amorphous InGaZnO4 (cooled at 270 K/ps), O atom (bonded to 1 In and 2 Ga; 2.29 Å from the defect) at interstitial H (charge +1; as a hydroxyl; nearest metals Ga at 2.3 Å, In at 2.5 Å, Ga at 2.5 Å, Zn at 2.6 Å and Ga at 2.7 Å) by HSE06 on r²SCAN geometries (remark: such values missed their lab check; a learned potential made the glass) => ¹⁷O quadrupolar coupling constant C_Q 5.76 MHz